First-principles data

Compound & Case & Theory & ¹³C isotropic hyperfine parameter a$_{iso}$ [MHz] & ¹³C anisotropic hyperfine parameter b (A∥ = a + 2b) [MHz] & Site spin magnetisation (Voronoi-cell integration) [electrons] \\
\hline
4H-silicon carbide & carbon self-interstitial adjacent to interstitial oxygen, 4H polytype, charge +1, spin 1/2, about Cs symmetry, nucleus: C with 2 C at 1.44 to 1.48 Å and 1 Si at 1.72 Å, part of the defect and with the most spin & DD-PBE0 on HSE06 geometries & 47.4 & 50.5 & 0.494 \\